Simulation summary

1. zircon-type ThGeO₄: HSE06 (remark: with a line 93% as strong at 776 cm⁻¹) frequency of the strongest Raman line in HSE06 838 cm⁻¹
2. NaAlSnS₄ (I-4, #82): HSE06 frequency of the strongest Raman line in HSE06 266 cm⁻¹, scattering efficiency of the strongest Raman line above 50 cm⁻¹ in HSE06 514.7 10⁻⁹ per cm and steradian, scattering efficiency of all the Raman lines above 50 cm⁻¹, longitudinal ones aside, in HSE06 1649.3 10⁻⁹ per cm and steradian, share of the strongest Raman line in the spectrum's area, in HSE06 31 %, highest vibration at Γ, without the longitudinal shift, in HSE06 460 cm⁻¹
3. WS₂ (R3m, #160): HSE06+D3 (remark: with a line 73% as strong at 376 cm⁻¹) frequency of the strongest Raman line in HSE06 450 cm⁻¹
4. Mg₃Nb₆O₁₁ (P-3m1, #164): HSE06 frequency of the strongest Raman line in HSE06 393 cm⁻¹, scattering efficiency of the strongest Raman line above 50 cm⁻¹ in HSE06 4409.7 10⁻⁹ per cm and steradian, scattering efficiency of all the Raman lines above 50 cm⁻¹, longitudinal ones aside, in HSE06 6909.7 10⁻⁹ per cm and steradian, share of the strongest Raman line in the spectrum's area, in HSE06 64 %, highest vibration at Γ, without the longitudinal shift, in HSE06 725 cm⁻¹
5. Fe2Ti2O7 (C2/m): HSE06 (remark: with a line 96% as strong at 644 cm⁻¹) frequency of the strongest Raman line in HSE06 158 cm⁻¹
6. LiGdS₂ (R-3m, #166): HSE06 (remark: with a line 79% as strong at 212 cm⁻¹) frequency of the strongest Raman line in HSE06 278 cm⁻¹
7. KCoO2 (P63/mmc): HSE06 (remark: with a line 77% as strong at 601 cm⁻¹) frequency of the strongest Raman line in HSE06 501 cm⁻¹
8. AgPbI₃ (Cmc2₁, #36): HSE06+D3 (remark: with a line 71% as strong at 52 cm⁻¹) frequency of the strongest Raman line in HSE06 130 cm⁻¹